P63/mmc Zr2N2S(0001) on I41/amd YVO4(100) by r2SCAN+rVV10 with HSE06 band edges → valence-band offset (Zr2N2S minus YVO4) 3.11 eV, conduction-band offset (Zr2N2S minus YVO4) 0.0904 eV
Ca2 O8 Pt3 (#166) by G0W0 from r2SCAN → theoretical Eg,dir − Eg (G0W0, no excitonic effects) 0.13 eV
SrZnF4 (001) [I41/a] with a CoSi2 (110) [Fm-3m] overlayer by r2SCAN+rVV10 → shortest interatomic distance across the interface 1.69 Å, interfacial dipole 0.324 eV
P-3m1 HfSe2(0001) on P63/mmc BN(0001) by r2SCAN+rVV10 with HSE06 band edges → valence-band offset (HfSe2 minus BN) 0.951 eV, conduction-band offset (HfSe2 minus BN) -3.57 eV
spinel ZnIn2O4 by r2SCAN → D_calc 6.71 g/cc, ΔE vs. competing phases 33 meV/atom, cohesive energy 4.28 eV/atom
InSe (0001) [R3m] with a SiC2N4 (100) [Pn-3m] overlayer by r2SCAN+rVV10 → W_sep 0.0565 J/m^2, shortest interatomic distance across the interface 2.55 Å, interfacial dipole 1.55 eV
Fe2B (101) [I4/mcm] with a Co2FeAl (110) [Fm-3m] overlayer by r2SCAN+rVV10 → W_sep 4.21 J/m^2, shortest interatomic distance across the interface 2.10 Å, Φ(Co2FeAl) − Φ(Fe2B) 0.632 eV
junction between In0.1875Al0.375Ga0.4375As and In0.125Ga0.875As0.8125P0.1875, (001) orientation, at the in-plane lattice constant of GaAs by HSE06 + spin-orbit coupling → conduction-band offset (In0.125Ga0.875As0.8125P0.1875 minus In0.1875Al0.375Ga0.4375As) -0.205 eV, valence-band offset (In0.1875Al0.375Ga0.4375As minus In0.125Ga0.875As0.8125P0.1875) -0.0933 eV, theoretical band gap Eg of In0.1875Al0.375Ga0.4375As 1.60 eV, theoretical band gap Eg of In0.125Ga0.875As0.8125P0.1875 1.30 eV
Cu2ZnGeS4 (001) [I-42m] with a TmMg (100) [Pm-3m] overlayer by r2SCAN+rVV10 (remark: this method failed a lab check: work of separation) → W_sep 3.38 J/m^2
GaSb/Al0.0625Ga0.9375Sb on InAs(001) by HSE06 + spin-orbit coupling → conduction-band offset (Al0.0625Ga0.9375Sb minus GaSb) 0.0134 eV, valence-band offset (GaSb minus Al0.0625Ga0.9375Sb) 0.0281 eV, theoretical band gap Eg of GaSb 0.610 eV, theoretical band gap Eg of Al0.0625Ga0.9375Sb 0.652 eV
GeSe (100) [Pnma]/HfS2 (0001) [P-3m1] by r2SCAN+rVV10 with HSE06 band edges → valence-band offset (GeSe minus HfS2) 1.28 eV, conduction-band offset (GeSe minus HfS2) 0.762 eV
ZrRh3 (100) [Pm-3m]/SnSe2 (0001) [P-3m1] stack by r2SCAN+rVV10 with HSE06 band edges (remark: this method failed a lab check: a barrier's change between two metals on one substrate) → Schottky barrier Φn 0.193 eV, Schottky barrier Φp 1.08 eV
P63/mmc NbSe2(0001) on Imm2 Cu2SnTe3(010) by r2SCAN+rVV10 → W_sep 0.336 J/m^2, shortest interatomic distance across the interface 2.55 Å, Φ(NbSe2) − Φ(Cu2SnTe3) 1.25 eV
LaCd (100) [Pm-3m]/ScPdSb (100) [F-43m] stack, lattice match 2 by r2SCAN+rVV10 with HSE06 band edges (remark: this method failed a lab check: a barrier's change between two metals on one substrate) → Schottky barrier Φn 0.383 eV, Schottky barrier Φp 0.0169 eV
Mo0.75W0.25Se2/HfSSe van der Waals heterostructure by HSE06 with r2SCAN's spin-orbit shift → theoretical band gap Eg of HfSSe 1.41 eV, theoretical band gap Eg of Mo0.75W0.25Se2 1.78 eV
Ag (110) [Fm-3m]/MoTe2 (0001) [P63/mmc] stack, lattice match 2 by r2SCAN+rVV10 with HSE06 band edges (remark: this method failed a lab check: a barrier's change between two metals on one substrate) → Schottky barrier Φn 0.253 eV, Schottky barrier Φp 0.956 eV